{"formula": "Er₆Ni₂Sn", "sg": "Immm, No. 71", "case": "(101) facet, non-spin-polarized", "xc": "r2SCAN", "workfunction [eV]": 3.63}
{"formula": "rock salt scandium mononitride", "xc": "r2SCAN", "net magnetic moment μ [μB per atom]": 0.00}
{"formula": "rhombohedral antimony tritelluride", "sg": "R3̄m, No. 166", "xc": "optB86b-vdW", "mass density [g/cc]": 6.38, "energy relative to competing phases [meV per atom]": -31, "D(E_F) [per eV per atom]": 0.00, "experiment": "density = 6.5 g/cm³ (300 K)"}
{"formula": "La₃TeS₂", "sg": "P3̄m1, No. 164", "xc": "r2SCAN+rVV10", "V/N [Å3/atom]": 27.9}